According to HSE06, an O vacancy close to the SiO2/Si0.25Ge0.75(001) interface, with unstrained Si0.25Ge0.75 (d = 3.1 Å from interface 1 into a-SiO2, local coordination 2 × Si) (remark: one site in one model; one charge is only metastable; not converged with the cell's size; this method missed its lab check) has a configuration coordinate displacement ΔQ for the +2/+1 transition of 3.9 amu^½ Å.